Computed values

| Crystal | Space group | Method | Remark | Result |
|---|---|---|---|---|
| RbAsSe2 | C2/c | r2SCAN+rVV10 shifted to the HSE06 gap | - | calculated absorption threshold measured from the band-gap energy 0.13 eV; lowest photon energy with direct absorption coefficient α_dir ≥ 10 μm⁻¹ 2.72 eV; direct absorption coefficient at 589 nm 0.00 per μm; theoretical maximum power conversion efficiency of a 0.5 μm thick solar cell from direct absorption 11.6 % |
| monoclinic Br7Pb3Tl | C2/m, monoclinic | r2SCAN shifted to the HSE06 gap + SOC | - | n(0) 2.36; ε_inf 5.57; refractive index at 589 nm 2.56; birefringence in the long-wavelength limit 0.141; Δn(589 nm) 0.220; Vd 7.7 |
| tetragonal Al2BaSn2 | P4/nmm, tetragonal | DFT (r2SCAN) | - | N(EF) with SOC 0.34 per eV per atom |
| LaNi5Ge2 | Immm | DFT (r2SCAN) | - | elastic tensor component C44 27.8 GPa; elastic tensor component C55 74.5 GPa; elastic tensor component C66 38.3 GPa |
| SrTaTeO6 | P-31c | DFT (r2SCAN) | - | net spin moment 0.00 Bohr magnetons per atom |
| monoclinic CsGeKS3 | C2/m, monoclinic | r2SCAN+rVV10 | - | Cs 5p electron count per atom (filled states) 6.0; band center ε_5p − E_VBM of occupied Cs states -7.29 eV; K 3p electron count per atom (filled states) 6.0; band center ε_3p − E_VBM of occupied K states -12.72 eV; Ge 4s electron count per atom (filled states) 1.2; band center ε_4s − E_VBM of occupied Ge states -9.50 eV |
| C9H10NO12Pr | P-1 | r2SCAN+rVV10 | 4f levels left out | ΔE_hull 105 meV atom⁻¹; mass density 2.50 g/cm3 |
| orthorhombic Cu6Sc5Y | Immm, orthorhombic | DFT (r2SCAN) | - | electric field gradient Vzz at Y -1.41 ×10²¹ V/m²; asymmetry parameter of the electric field gradient at Y 0.17 |
| C10H4O9Sr2 | C2/c | r2SCAN+rVV10 | - | H–O nearest-neighbor distance 0.98 Å; H–C nearest-neighbor distance 1.08 Å; C–O nearest-neighbor distance 1.26 Å; shortest C–C distance 1.39 Å; Sr–O nearest-neighbor distance 2.50 Å |
| monoclinic Er3FeSi3 | C2/m, monoclinic | DFT (r2SCAN) | - | elastic tensor component C46 3.4 GPa |
| rhombohedral Bi2CaMnO6 | R3, rhombohedral | r2SCAN+U | - | average Bader charge of Ca 1.56 e; average Bader charge of Bi 1.90 e; average Bader charge of Mn 2.01 e; average Bader charge of O -1.23 e |
| hexagonal CoEr8Ga3 | P6_3mc, hexagonal | DFT (r2SCAN) | - | plasma energy 0.23 eV; √⟨v_F²⟩ 1.83 ×10⁵ m/s; ħω_p,min 0.21 eV; maximum Drude plasma frequency 0.23 eV |